DFT results

We ran LAK with a full core hole on r²SCAN geometries on an O atom (neighbours Ga at 1.80 Å (which has 4 O), Zn at 1.91 Å (4 O), Zn at 1.95 Å (5 O)) in amorphous gallium-zinc oxide (1:1 Ga:Zn) (defect-free, quenched sample 6, 1 eV broadening, energy scale calibrated to ZnO's measured peak) (remark: not checked against measurements; a learned potential made the glass) and found that its O K-edge XANES peak height (absolute cross section, peak 1 of 3) is 1.02 Mb, its peak absorption cross section at the oxygen K edge (2nd peak out of 3) is 0.64 Mb and its σ_abs at the 3rd of 3 O K-edge peaks is 0.43 Mb.

When an O atom (neighbours Zn at 1.89 Å (which has 4 O), In at 2.06 Å (6 O), In at 2.09 Å (6 O)) in amorphous indium-zinc oxide (1:2 In:Zn) (defect-free, quenched sample 5, 1 eV broadening, energy scale calibrated to ZnO's measured peak) is calculated with LAK with a full core hole on r²SCAN geometries (remark: not checked against measurements; a learned potential made the glass), the O K-edge XANES peak height (absolute cross section, peak 1 of 3) is 0.76 Mb, the peak absorption cross section at the oxygen K edge (2nd peak out of 3) is 0.85 Mb and the σ_abs at the 3rd of 3 O K-edge peaks is 0.39 Mb.

When an O atom (neighbours Ga at 2.04 Å (which has 6 O), In at 2.12 Å (5 O), In at 2.19 Å (6 O), In at 2.26 Å (7 O)) in amorphous In-Ga oxide (In:Ga = 2:1) (defect-free, quenched sample 2, 1 eV broadening, energy scale calibrated to ZnO's measured peak) is calculated with r²SCAN with a full core hole (remark: not checked against measurements; a learned potential made the glass), the O K-edge XANES peak height (absolute cross section, peak 1 of 3) is 1.25 Mb, the peak absorption cross section at the oxygen K edge (2nd peak out of 3) is 0.72 Mb and the σ_abs at the 3rd of 3 O K-edge peaks is 0.68 Mb.

When an O atom (neighbours Zn at 2.06 Å (which has 5 O), In at 2.15 Å (5 O), In at 2.24 Å (6 O), In at 2.40 Å (5 O); 3.84 Å from the defect) at an O vacancy (charge 0; the missing O was bonded to 4 In; nearest metals In at 1.8 Å, In at 2.0 Å, In at 2.8 Å, In at 2.8 Å and In at 3.7 Å) in amorphous indium-zinc oxide (5:1 In:Zn) (1 eV broadening, energy scale calibrated to ZnO's measured peak) is calculated with LAK with a full core hole on r²SCAN geometries (remark: not checked against measurements; a learned potential made the glass; the structure isn't a minimum in HSE06; it may ionize in a larger cell; includes a lasting rearrangement of the glass), the O K-edge XANES peak height (absolute cross section, peak 1 of 3) is 0.94 Mb, the peak absorption cross section at the oxygen K edge (2nd peak out of 3) is 0.86 Mb and the σ_abs at the 3rd of 3 O K-edge peaks is 0.75 Mb.

When an O atom (of a hydroxyl; neighbours Ga at 2.05 Å (which has 5 O), In at 2.20 Å (6 O), In at 2.47 Å (5 O); H at 1.000 Å; 1.0 Å from the defect) at interstitial H (charge +1; as a hydroxyl; nearest metals Ga at 2.4 Å, In at 2.6 Å, In at 2.7 Å, In at 2.9 Å and In at 3.1 Å) in amorphous indium-gallium oxide (3:1 In:Ga) (1 eV broadening, energy scale calibrated to ZnO's measured peak) is calculated with LAK with a full core hole on r²SCAN geometries (remark: not checked against measurements; a learned potential made the glass), the O K-edge XANES peak height (absolute cross section, peak 1 of 3) is 0.89 Mb, the peak absorption cross section at the oxygen K edge (2nd peak out of 3) is 1.38 Mb and the σ_abs at the 3rd of 3 O K-edge peaks is 0.40 Mb.

When an O atom (of a hydroxyl; neighbours In at 2.13 Å (which has 6 O), In at 2.16 Å (6 O); H at 0.992 Å; 0.99 Å from the defect) at interstitial H (charge +1; as a hydroxyl; nearest metals In at 2.6 Å, In at 2.7 Å, In at 3.0 Å, In at 3.1 Å and In at 3.1 Å) in amorphous indium-zinc oxide (2:1 In:Zn) (1 eV broadening, energy scale calibrated to ZnO's measured peak) is calculated with r²SCAN with half a core hole (remark: not checked against measurements; a learned potential made the glass; includes a lasting rearrangement of the glass), the O K-edge XANES peak height (absolute cross section, peak 1 of 2) is 0.66 Mb and the peak absorption cross section at the oxygen K edge (2nd peak out of 2) is 1.66 Mb.

When an O atom (neighbours Ga at 1.78 Å (which has 4 O), Ga at 1.79 Å (4 O)) in amorphous gallium-zinc oxide (2:1 Ga:Zn) (defect-free, quenched sample 4, 1 eV broadening, energy scale calibrated to ZnO's measured peak) is calculated with r²SCAN with half a core hole (remark: not checked against measurements; a learned potential made the glass), the O K-edge XANES peak height (absolute cross section, peak 1 of 4) is 0.97 Mb, the peak absorption cross section at the oxygen K edge (2nd peak out of 4) is 1.08 Mb, the σ_abs at the 3rd of 4 O K-edge peaks is 0.63 Mb and the O K-edge NEXAFS peak height (absolute cross section, 4th of 4 peaks) is 0.52 Mb.

When an O atom (neighbours Zn at 1.83 Å (which has 4 O), Zn at 1.90 Å (4 O), In at 2.04 Å (5 O)) in amorphous mixed oxide of indium, gallium and zinc in the atomic proportions 1:1:2 (defect-free, quenched sample 6, 1 eV broadening, energy scale calibrated to ZnO's measured peak) is calculated with r²SCAN with a full core hole (remark: not checked against measurements; a learned potential made the glass), the O K-edge XANES peak height (absolute cross section, peak 1 of 2) is 1.19 Mb and the peak absorption cross section at the oxygen K edge (2nd peak out of 2) is 0.40 Mb.

When an O atom (neighbours Ga at 2.01 Å (which has 5 O), In at 2.04 Å (5 O), Ga at 2.08 Å (5 O), Ga at 2.18 Å (5 O)) in amorphous In-Ga-Zn oxide (In:Ga:Zn = 2:3:1) (defect-free, quenched sample 1, 1 eV broadening, energy scale calibrated to ZnO's measured peak) is calculated with r²SCAN with half a core hole (remark: not checked against measurements; a learned potential made the glass), the O K-edge XANES peak height (absolute cross section, peak 1 of 4) is 1.25 Mb, the peak absorption cross section at the oxygen K edge (2nd peak out of 4) is 0.76 Mb, the σ_abs at the 3rd of 4 O K-edge peaks is 0.78 Mb and the O K-edge NEXAFS peak height (absolute cross section, 4th of 4 peaks) is 0.70 Mb.

When an O atom (of a hydroxyl; neighbours Ga at 1.90 Å (which has 4 O), In at 2.27 Å (6 O), In at 2.35 Å (6 O); H at 0.972 Å; 0.97 Å from the defect) at interstitial H (charge +1; as a hydroxyl; nearest metals Ga at 2.3 Å, In at 2.6 Å, Ga at 2.7 Å, In at 2.9 Å and In at 2.9 Å) in amorphous indium-gallium oxide (1:5 In:Ga) (1 eV broadening, energy scale calibrated to ZnO's measured peak) is calculated with LAK with a full core hole on r²SCAN geometries (remark: not checked against measurements; a learned potential made the glass), the O K-edge XANES peak height (absolute cross section, peak 1 of 3) is 1.36 Mb, the peak absorption cross section at the oxygen K edge (2nd peak out of 3) is 0.76 Mb and the σ_abs at the 3rd of 3 O K-edge peaks is 0.44 Mb.

When an O atom (neighbours Ga at 1.81 Å (which has 4 O), Zn at 1.92 Å (4 O), Zn at 1.94 Å (4 O)) in amorphous Ga-Zn oxide (Ga:Zn = 1:2) (defect-free, quenched sample 1, 1 eV broadening, energy scale calibrated to ZnO's measured peak) is calculated with LAK with a full core hole on r²SCAN geometries (remark: not checked against measurements; a learned potential made the glass), the O K-edge XANES peak height (absolute cross section, peak 1 of 4) is 0.88 Mb, the peak absorption cross section at the oxygen K edge (2nd peak out of 4) is 0.86 Mb, the σ_abs at the 3rd of 4 O K-edge peaks is 0.83 Mb and the O K-edge NEXAFS peak height (absolute cross section, 4th of 4 peaks) is 0.60 Mb.

When an O atom (neighbours In at 2.15 Å (which has 5 O), In at 2.15 Å (5 O), In at 2.16 Å (5 O), In at 2.26 Å (6 O)) in amorphous mixed oxide of indium, gallium and zinc in the atomic proportions 10:1:1 (defect-free, quenched sample 5, 1 eV broadening, energy scale calibrated to ZnO's measured peak) is calculated with r²SCAN with a full core hole (remark: not checked against measurements; a learned potential made the glass), the O K-edge XANES peak height (absolute cross section, peak 1 of 2) is 1.19 Mb and the peak absorption cross section at the oxygen K edge (2nd peak out of 2) is 0.69 Mb.

When an O atom (neighbours Ga at 1.77 Å (which has 3 O), In at 2.18 Å (5 O), In at 2.21 Å (5 O); 2.66 Å from the defect) at an O vacancy (charge +2; the missing O was bonded to 1 In, 1 Ga and 2 Zn; nearest metals Ga at 2.4 Å, In at 2.5 Å, Zn at 2.5 Å, Zn at 2.8 Å and Ga at 3.2 Å) in low-density amorphous InGaZnO₄ (5.53 g/cm³) (1 eV broadening, energy scale calibrated to ZnO's measured peak) is calculated with LAK with a full core hole on r²SCAN geometries (remark: not checked against measurements; a learned potential made the glass), the O K-edge XANES peak height (absolute cross section, peak 1 of 4) is 1.01 Mb, the peak absorption cross section at the oxygen K edge (2nd peak out of 4) is 0.77 Mb, the σ_abs at the 3rd of 4 O K-edge peaks is 0.59 Mb and the O K-edge NEXAFS peak height (absolute cross section, 4th of 4 peaks) is 0.38 Mb.

We ran r²SCAN with a full core hole on an O atom (neighbours Ga at 1.85 Å (which has 4 O), Ga at 1.87 Å (4 O), Ga at 1.95 Å (5 O); 3.12 Å from the defect) at an O vacancy (charge 0; the missing O was bonded to 3 Ga; nearest metals Ga at 1.6 Å, Ga at 1.7 Å, Ga at 1.8 Å, Ga at 3.2 Å and Ga at 3.4 Å) in glassy Ga₂O₃ (1 eV broadening, energy scale calibrated to ZnO's measured peak) (remark: not checked against measurements; a learned potential made the glass) and found that its O K-edge XANES peak height (absolute cross section, peak 1 of 4) is 1.09 Mb, its peak absorption cross section at the oxygen K edge (2nd peak out of 4) is 0.76 Mb, its σ_abs at the 3rd of 4 O K-edge peaks is 0.98 Mb and its O K-edge NEXAFS peak height (absolute cross section, 4th of 4 peaks) is 0.45 Mb.

We ran r²SCAN with half a core hole on an O atom (neighbours Ga at 1.86 Å (which has 4 O), Ga at 1.87 Å (5 O), Ga at 1.87 Å (5 O)) in amorphous gallium-zinc oxide (5:1 Ga:Zn) (defect-free, quenched sample 1, 1 eV broadening, energy scale calibrated to ZnO's measured peak) (remark: not checked against measurements; a learned potential made the glass) and found that its O K-edge XANES peak height (absolute cross section, peak 1 of 2) is 1.53 Mb and its peak absorption cross section at the oxygen K edge (2nd peak out of 2) is 0.49 Mb.

We ran r²SCAN with half a core hole on an O atom (neighbours In at 2.19 Å (which has 6 O), In at 2.20 Å (6 O), In at 2.24 Å (6 O), In at 2.36 Å (6 O), In at 2.46 Å (6 O)) in amorphous mixed oxide of indium, gallium and zinc in the atomic proportions 4:1:1 (defect-free, quenched sample 6, 1 eV broadening, energy scale calibrated to ZnO's measured peak) (remark: not checked against measurements; a learned potential made the glass) and found that its O K-edge XANES peak height (absolute cross section, peak 1 of 2) is 1.37 Mb and its peak absorption cross section at the oxygen K edge (2nd peak out of 2) is 1.31 Mb.

When an O atom (of a hydroxyl; neighbours In at 2.15 Å (which has 6 O), In at 2.25 Å (6 O), In at 2.27 Å (6 O); H at 0.992 Å; 0.99 Å from the defect) at interstitial H (charge +1; as a hydroxyl; nearest metals In at 2.6 Å, In at 2.6 Å, In at 2.6 Å, In at 2.7 Å and In at 2.8 Å) in glassy In₂O₃ (1 eV broadening, energy scale calibrated to ZnO's measured peak) is calculated with r²SCAN with a full core hole (remark: not checked against measurements; a learned potential made the glass), the O K-edge XANES peak height (absolute cross section, peak 1 of 2) is 0.76 Mb and the peak absorption cross section at the oxygen K edge (2nd peak out of 2) is 1.55 Mb.

We ran LAK with a full core hole on r²SCAN geometries on an O atom (neighbours Zn at 1.93 Å (which has 4 O), Zn at 1.97 Å (4 O), Zn at 1.98 Å (4 O), In at 2.40 Å (5 O); 3.06 Å from the defect) at an O vacancy (charge 0; the missing O was bonded to 3 In and 1 Zn; nearest metals Zn at 1.7 Å, In at 2.0 Å, In at 2.2 Å, In at 2.8 Å and Zn at 3.0 Å) in amorphous mixed oxide of indium, gallium and zinc in the atomic proportions 5:1:3 (1 eV broadening, energy scale calibrated to ZnO's measured peak) (remark: not checked against measurements; a learned potential made the glass; it may ionize in a larger cell) and found that its O K-edge XANES peak height (absolute cross section, peak 1 of 4) is 0.86 Mb, its peak absorption cross section at the oxygen K edge (2nd peak out of 4) is 0.72 Mb, its σ_abs at the 3rd of 4 O K-edge peaks is 0.60 Mb and its O K-edge NEXAFS peak height (absolute cross section, 4th of 4 peaks) is 0.40 Mb.

We ran r²SCAN with a full core hole on an O atom (of a hydroxyl; neighbours Ga at 1.90 Å (which has 4 O), Ga at 2.05 Å (5 O); H at 0.984 Å; 0.98 Å from the defect) at interstitial H (charge +1; as a hydroxyl; nearest metals Ga at 2.4 Å, Ga at 2.4 Å, Ga at 2.8 Å, Zn at 3.0 Å and Ga at 3.1 Å) in amorphous In-Ga-Zn oxide (In:Ga:Zn = 1:4:1) (1 eV broadening, energy scale calibrated to ZnO's measured peak) (remark: not checked against measurements; a learned potential made the glass) and found that its O K-edge peak absorption cross section (single peak) is 1.85 Mb.

When an O atom (neighbours Ga at 1.89 Å (which has 5 O), Ga at 2.07 Å (5 O), In at 2.09 Å (5 O), In at 2.22 Å (6 O); 3.97 Å from the defect) at an O vacancy (charge +2; the missing O was bonded to 2 In and 1 Ga; nearest metals Ga at 2.1 Å, In at 2.4 Å, In at 2.7 Å, Ga at 3.0 Å and Ga at 3.4 Å) in amorphous indium-gallium oxide (1:2 In:Ga) (1 eV broadening, energy scale calibrated to ZnO's measured peak) is calculated with r²SCAN with half a core hole (remark: not checked against measurements; a learned potential made the glass), the O K-edge XANES peak height (absolute cross section, peak 1 of 3) is 1.16 Mb, the peak absorption cross section at the oxygen K edge (2nd peak out of 3) is 0.96 Mb and the σ_abs at the 3rd of 3 O K-edge peaks is 0.52 Mb.

When an O atom (neighbours Zn at 1.96 Å (which has 5 O), Zn at 1.99 Å (5 O), In at 2.11 Å (6 O), In at 2.25 Å (6 O)) in amorphous mixed oxide of indium, gallium and zinc in the atomic proportions 2:1:2 (defect-free, quenched sample 7, 1 eV broadening, energy scale calibrated to ZnO's measured peak) is calculated with LAK with a full core hole on r²SCAN geometries (remark: not checked against measurements; a learned potential made the glass), the O K-edge XANES peak height (absolute cross section, peak 1 of 4) is 0.79 Mb, the peak absorption cross section at the oxygen K edge (2nd peak out of 4) is 0.82 Mb, the σ_abs at the 3rd of 4 O K-edge peaks is 0.74 Mb and the O K-edge NEXAFS peak height (absolute cross section, 4th of 4 peaks) is 0.40 Mb.

When an O atom (neighbours Zn at 1.88 Å (which has 4 O), Zn at 1.91 Å (4 O), Zn at 1.93 Å (4 O); 2.98 Å from the defect) at an O vacancy (charge 0; the missing O was bonded to 2 In, 1 Ga and 1 Zn; nearest metals In at 2.3 Å, In at 2.4 Å, Zn at 2.5 Å, Ga at 3.0 Å and Zn at 3.2 Å) in amorphous mixed oxide of indium, gallium and zinc in the atomic proportions 2:1:3 (1 eV broadening, energy scale calibrated to ZnO's measured peak) is calculated with r²SCAN with a full core hole (remark: not checked against measurements; a learned potential made the glass), the O K-edge XANES peak height (absolute cross section, peak 1 of 2) is 1.26 Mb and the peak absorption cross section at the oxygen K edge (2nd peak out of 2) is 0.49 Mb.

We ran r²SCAN with half a core hole on an O atom (neighbours Ga at 1.88 Å (which has 4 O), Ga at 1.88 Å (4 O), Ga at 2.05 Å (5 O)) in amorphous mixed oxide of indium, gallium and zinc in the atomic proportions 3:2:1 (defect-free, quenched sample 3, 1 eV broadening, energy scale calibrated to ZnO's measured peak) (remark: not checked against measurements; a learned potential made the glass) and found that its O K-edge XANES peak height (absolute cross section, peak 1 of 2) is 1.04 Mb and its peak absorption cross section at the oxygen K edge (2nd peak out of 2) is 1.22 Mb.

We ran LAK with a full core hole on r²SCAN geometries on the mean spectrum of 48 random O atoms in amorphous In-Ga-Zn oxide (In:Ga:Zn = 1:1:4) (defect-free, 1 eV broadening, energy scale calibrated to ZnO's measured peak) (remark: not checked against measurements; a learned potential made the glass) and found that its O K-edge peak absorption cross section (single peak) is 0.93 Mb.

We ran r²SCAN with a full core hole on an O atom (neighbours In at 2.09 Å (which has 6 O), In at 2.10 Å (6 O), In at 2.23 Å (6 O)) in amorphous mixed oxide of indium, gallium and zinc in the atomic proportions 5:1:6 (defect-free, quenched sample 6, 1 eV broadening, energy scale calibrated to ZnO's measured peak) (remark: not checked against measurements; a learned potential made the glass) and found that its O K-edge XANES peak height (absolute cross section, peak 1 of 4) is 1.01 Mb, its peak absorption cross section at the oxygen K edge (2nd peak out of 4) is 0.68 Mb, its σ_abs at the 3rd of 4 O K-edge peaks is 0.83 Mb and its O K-edge NEXAFS peak height (absolute cross section, 4th of 4 peaks) is 0.44 Mb.

We ran r²SCAN with half a core hole on the mean spectrum of 8 random O atoms in amorphous In-Zn oxide (In:Zn = 1:5) (defect-free, quenched sample 1, 1 eV broadening, energy scale calibrated to ZnO's measured peak) (remark: not checked against measurements; a learned potential made the glass) and found that its O K-edge peak absorption cross section (single peak) is 0.99 Mb.